{"compound": "freestanding HfO2 membrane with (111) faces and 2 cation layers, derived from the polar oIII polymorph (Pca2_1)", "system": "c as the polar axis, 4 O removed from each side per 45 Å² cell, 2 F added for every O removed", "method": "r2SCAN+rVV10", "remark": "not checked against measurements; it may have no barrier to the lower form; only metastable", "avg. O bond length (O CN = 3, negative polar face) [angstrom]": 2.06, "mean Bader charge on O atoms coordinated to 3 cations on the negatively poled surface [e]": -1.28, "avg. O bond length (O CN = 4, negative polar face) [angstrom]": 2.20, "mean Bader charge on O atoms coordinated to 4 cations on the negatively poled surface [e]": -1.32}
{"compound": "freestanding ZrO2 membrane with (101) faces and 8 cation layers, derived from the monoclinic P21/c polymorph", "system": "H2O coverage of 3 per 42 Å² on each side", "method": "r2SCAN+rVV10", "remark": "not checked against measurements", "mean bond distance from surface O to its 3 nearest-neighbor cations [angstrom]": 2.10, "average Bader charge of surface O_3c [e]": -1.30, "⟨M–OH⟩ bond length for surface OH on 1 metal center [angstrom]": 2.07, "mean net Bader charge of OH attached to 1 cation at the surface [e]": -0.69, "mean surface M–(μ_2-OH) distance [angstrom]": 2.16, "average Bader charge of surface OH bonded to 2 cations [e]": -0.70}
{"compound": "antipolar Pbca Hf0.5Zr0.5O2 (201) slab in vacuum (8 cation layers)", "system": "indexed with a = 10.0 Å, b = 5.2 Å, c = 5.1 Å, alternating Hf/Zr layers, coverage of 6 H2O per 75 Å² surface cell on each side", "method": "r2SCAN+rVV10", "remark": "not checked against measurements; some molecules are loosely bound and turn easily; sensitive to the arrangement of H", "mean d(M–O_3c) on the higher-E_vac face [angstrom]": 2.10, "average Bader charge of O bonded to 3 cations at the surface with the higher vacuum level [e]": -1.31, "mean d(cation–OH) for OH bonded to 1 cation on the face with higher E_vac [angstrom]": 2.04, "⟨q_Bader⟩ for OH coordinated by 1 cation on the higher-E_vac surface [e]": -0.68, "mean d(cation–OH) for OH bonded to 2 cations on the face with higher E_vac [angstrom]": 2.17, "avg. Bader charge of 2-fold cation-coordinated OH on the slab face with higher E_vac [e]": -0.69}